Computed values

Formula, System, Method, Remark, Energy of the product relative to the separated reactants [eV]
otherwise H-passivated 4H-SiC(0001) surface with bilayer-high steps, "reaction SiHCl(g) → SiHCl* (addition to dangling bonds; the Si atom bridges the two sites) at two neighbouring atoms of a step's edge (bare C and bare C), 2.62 nm² surface cell", HSE06-D3(BJ)//r2SCAN+rVV10, not checked against measurements, -3.89